DFT results

Ta2TiC3 in Immm
functional: r²SCAN
magnetic moment: 0.00 μB/atom

Bi3Ga4As in I-42m
functional: r2SCAN+rVV10
formation energy: -0.08 eV/atom

Ag2S in Cmcm
functional: HSE06
ω_max(Γ) in HSE06 without LO-TO splitting: 322 cm-1
HSE06-calculated scattering efficiency S of the strongest Raman band in the 150–450 cm⁻¹ region: 2774.4 10⁻⁹ per cm and steradian
HSE06-calculated total Raman efficiency S_tot in the 150–450 cm⁻¹ window without LO lines: 2926.3 10⁻⁹ per cm and steradian
HSE06 peak area of the strongest Raman mode in the 150–450 cm⁻¹ region, normalized to the area of the entire spectrum: 95 %
position of the strongest Raman peak between 150 and 450 cm⁻¹ (HSE06): 221 cm-1

wolframite-type WMgO4 in P2/c
functional: r2SCAN+U with the gap of HSE06, with independent particles
extinction coefficient k of the film at 248 nm: 0.13
Re(ñ) of the film at 248 nm: 2.83

Heusler AlTiCo2
functional: r²SCAN
average volume per atom: 12.3 Å³/atom

SrCaCoN2 in C2/m
functional: HSE06
theoretical smallest direct gap: 1.99 eV

TeO2 in P212121
functional: r2SCAN+rVV10
shear elastic modulus: 34 GPa
elastic modulus: 76 GPa
measured: TeO2 (amorphous): Young's modulus 50.7 GPa (298 K, ultrasonic); TeO2 (tetragonal, P41212): shear modulus 20.42 GPa (293 K, Hill average from single-crystal constants, ultrasonic pulse)

GaSrGe in P63/mmc
functional: r²SCAN
r2SCAN resistivity of a square wire of width 8 nm at 300 K, including any spin-orbit correction: 90.2 micro-ohm cm
r2SCAN Drude scattering time τ of electrons at 300 K, including any SOC correction: 5.7 fs
phonon-limited electrical resistivity at 77 K from the Ziman formula: 21.49 micro-ohm cm
Drude plasma frequency from r2SCAN, SOC-corrected where applicable: 2.86 eV
r2SCAN phonon-limited temperature coefficient of resistivity α at 300 K with any correction for spin-orbit coupling: 0.346 % per K
maximum-to-minimum directional resistivity ratio from r2SCAN with any spin-orbit coupling correction: 1.86

SnAlAgSe4 in I-4
functional: r2SCAN+rVV10
formation energy: -0.58 eV/atom

Zr8O3N2 in C2/m
functional: r²SCAN
r2SCAN resistivity of a square wire of width 8 nm at 300 K, including any spin-orbit correction: 117.1 micro-ohm cm
r2SCAN Drude scattering time τ of electrons at 300 K, including any SOC correction: 14.0 fs
phonon-limited resistivity at 77 K from the Ziman formula (r2SCAN, including any spin-orbit correction): 13.22 micro-ohm cm
Drude plasma frequency from r2SCAN, SOC-corrected where applicable: 1.74 eV
r2SCAN phonon-limited temperature coefficient of resistivity α at 300 K with any correction for spin-orbit coupling: 0.395 % per K
maximum-to-minimum directional resistivity ratio from r2SCAN with any spin-orbit coupling correction: 1.85

Sc5Sb4S in I4/mmm
functional: r2SCAN+rVV10
shear elastic modulus: 45 GPa
elastic modulus: 114 GPa

Co2SrAs2 in I4/mmm
functional: r²SCAN
solar absorptance of a flat surface: 49 %
visible light transmittance of a film 200 nm thick: 0.00 %
localized surface plasmon resonance quality factor −ε_1/ε_2 at 555 nm: 0.02
R(555 nm): 43 %

Y2EuO4 in Fd-3m
functional: Boltzmann equation in r2SCAN
remark: without scattering by spins
ratio of maximum to minimum directional lattice thermal conductivity at 300 K from the Boltzmann transport equation with the r2SCAN functional: 1.00
lowest directional κ_L at 300 K (r2SCAN, phonon BTE): 14.53 W m⁻¹ K⁻¹
BTE-calculated mean phonon thermal conductivity κ_ph at 300 K using the r²SCAN functional: 14.53 W m⁻¹ K⁻¹
direction-averaged κ_L (r2SCAN, 300 K, 20 nm grains): 4.01 W m⁻¹ K⁻¹

Ba5Ga2Bi in I4/mcm
functional: r²SCAN
formation energy: -0.64 eV/atom

In3NiCa(0 0 1) surface in Pnma, without spin polarization
functional: r²SCAN
surface formation energy: 0.93 J/m2

RbCuBr2 in C2/c, (111) surface
functional: r2SCAN+rVV10
surface formation energy: 0.21 J/m2